{"formula": "Pca2₁ ZrO₂ with 6.25% Er on cation sites, compensated by vacancies on 1.56% of O sites", "case": "in-plane lattice fixed to the polar phase's (001) plane at -2% biaxial strain, most stable orientation of this phase, one Zr₃₀Er₂O₆₃ special quasirandom structure", "xc": "HSE06 on r2SCAN+rVV10 geometries", "remark": "not checked against measurements", "energy relative to the polar Pca21 film [meV per formula unit]": -22.2}
{"formula": "(100)-oriented Si₀.₅Ge₀.₅ in the 2×1 dimer reconstruction with one chemisorbed H at every dimer atom", "case": "In atom (in C2H6In; bonded to 2 C, and to Si of the surface) of the adsorbed product of the step Si-H* + InMe3 → Si-InMe2* + CH4, adsorbed at a surface density of 0.82 × 10¹⁴ per cm²", "xc": "r2SCAN ΔSCF on r2SCAN+rVV10 geometries", "remark": "its lab check passed, but had no case like this; one random arrangement of the alloy; its calibration, in a metal, may not carry over; the product may have lower forms", "core-level In 3d5/2 binding energy (from the vacuum level of the adsorbate-free surface, calibrated to one measured line) [eV]": 449.15}
{"formula": "rock-salt lead(II) selenide", "sg": "Fm3̄m, cubic", "case": "Se-site C", "xc": "DD-RSH-CAM + a hydrogenic model with r2SCAN's band mass", "remark": "spin-orbit coupling matters here, and is left out; this method missed its lab check", "transition level above valence band (0/-1) [eV]": 0.00, "transition level below conduction band (0/-1) [eV]": 0.54, "transition level above valence band (-1/-2) [eV]": 0.00, "transition level below conduction band (-1/-2) [eV]": 0.54}
{"formula": "β-trisilicon tetranitride", "case": "complex of a vacancy on the N sublattice and Si-site Hf, N site surrounded by 3 Si atoms averaging 1.73 Å away, m_tot(q = -1) = 0 μB, m_tot(q = -2) = 1 μB, q = -2 not in its ground-state configuration", "xc": "DFT-r2SCAN", "remark": "such energies were too low in their lab check", "vertical photoionization energy (electron release from charge -2) [eV]": 1.30, "vertical emission energy if radiative (hole capture at charge -2) [eV]": 3.69, "vertical photoionization energy (hole release from charge -1) [eV]": 4.98}
{"formula": "an NbOI2-type monolayer of TiOF2", "case": "relaxed from a polar start", "xc": "DFT-r2SCAN", "remark": "not checked against measurements; the polar form is unstable; another form is lower than the polar one", "valence band maximum relative to the vacuum above [eV]": -8.445, "conduction band minimum relative to the vacuum above [eV]": -5.081}
{"formula": "(111) face of silicon in which each topmost atom carries one CH₃", "case": "surface Si atom (bonded to 3 Si, and to O of the adsorbate; 2.0 Å below the adsorbate-free surface's top heavy atom) beside reacted N2O (turned into CH3N2O (with CH3 from the slab, on Si)), adsorbed at a surface density of 0.87 × 10¹⁴ per cm²", "xc": "r2SCAN+rVV10", "remark": "other products may be lower", "shortest bond length Si-Si [Å]": 2.34, "longest bond length Si-Si [Å]": 2.36, "bond length Si-O (to the adsorbate) [Å]": 1.72}
{"formula": "the reaction HCOOH* → CHOH* + O* on Rh(211) precovered with 1.7 (MeCp) per nm²", "case": "1.78 nm² cell", "xc": "harmonic transition-state theory on r2SCAN+rVV10//rev-vdW-DF2", "remark": "the same calculation in rev-vdW-DF2 missed its lab check on clean surfaces' barriers; the layer has a lower arrangement that the search missed; the slab's lower magnetic state isn't used", "log10 of the forward rate constant in s⁻¹ (200 °C)": 2.9, "log10 of the forward rate constant in s⁻¹ (300 °C)": 4.5, "log10 of the forward rate constant in s⁻¹ (400 °C)": 5.6, "log10 of the backward rate constant in s⁻¹ (300 °C, per site at unit coverages)": 2.5}
{"formula": "wurtzite aluminium nitride", "case": "complex of Al-site Be and Al-site B, charge -1, atom: N with 1 B at 1.62 Å, 2 Al at 1.91 Å and 1 Be at 1.98 Å, 1.6 Å from the defect", "xc": "r2SCAN ΔSCF", "remark": "such values missed their lab check", "core-level N 1s binding-energy shift (relative to the perfect crystal) [eV]": -0.72, "initial-state part of the N 1s shift (relative to the perfect crystal) [eV]": -0.55, "final-state (screening) part of the N 1s shift (relative to the perfect crystal) [eV]": -0.17}
{"formula": "the gas-phase ion-pair formation e⁻ + TiEt4 → TiEt3⁺ (rearranged) + C2H5⁻ + e⁻", "xc": "r2SCAN-D4//ωB97X-D3(BJ)", "remark": "not checked against measurements", "thermochemical threshold energy at 0 K [eV]": 8.19}
{"formula": "boundary diffusion of Al along the commensurate (coincidence) Ir(111)/3C-SiC(111) interface, Si termination", "case": "4:3 surface unit cells, twist angle 30°, in-plane strain in SiC of 1.9% and 1.9%", "xc": "DFT-r2SCAN", "remark": "this method missed its lab check; an idealized interface", "migration barrier of the pair of substitutional Al and a vacancy on Ir sites (along [-101]) [eV]": 2.74, "migration barrier of the pair of substitutional Al and a vacancy on Ir sites (along [1-21]) [eV]": 2.74}
{"formula": "(0001)-oriented wurtzite Zn₀.₆₇Mg₀.₃₃O between shorted (110)-oriented molybdenum electrodes", "case": "d = 8 cation planes, chain-ordered alloy (zigzag chains of the minority cation), bcc Mo with in-plane lattice fixed to the film's, single domain", "xc": "PBEsol on r2SCAN+rVV10 geometries", "remark": "not checked against measurements; the electrode is strained by up to 5.3%; an interface reacted; carriers spilled into the film in r2SCAN+rVV10, so barriers and fields reflect a pinned band edge, not the interface", "out-of-plane electric field in the film (negative if it opposes the polarization) [MV/cm]": 2.8}
{"formula": "wet-etch reaction in which aqueous NH₂O⁻ breaks the Si-Si bond of silicon modeled as a SiH(SiH₃)(OH)-SiH₃ cluster", "case": "3 additional explicit H₂O, etchant at 1 mol L⁻¹, associative reaction path", "xc": "ωB97M-V/SMD//B3LYP-D4", "remark": "this method missed its lab check", "gas-phase electronic part of the Gibbs energy barrier at 25 °C [kJ/mol]": 12.6, "continuum solvation part of the Gibbs energy barrier at 25 °C [kJ/mol]": 16.7, "zero-point part of the Gibbs energy barrier at 25 °C [kJ/mol]": -4.1, "thermal enthalpy part of the Gibbs energy barrier at 25 °C [kJ/mol]": -0.8, "entropic (-TΔS) part of the Gibbs energy barrier at 25 °C [kJ/mol]": 3.5}